DFT results

HfTaB₄ [Immm], wavelength: 633, thickness: 10
functional: GGA-PBEsol
b* component in CIE L*a*b* color space: 11
metric chroma (C*): 11
solar absorptivity of a planar surface: 34 %
luminous transmittance in daylight (10 nm film): 31 %
width of the hyperbolic energy window: 0.00 eV
reflectance difference between polarizations at 633 nm: 4 points

Cs₂PdClF₃ [Amm2]
functional: the Bethe-Salpeter equation (on r2SCAN's bands)
E_b^BSE (lowest singlet exciton): 3.675 eV
E(first non-dark singlet) − E(S_1): 2492 meV
ΔE_ST: 519.3 meV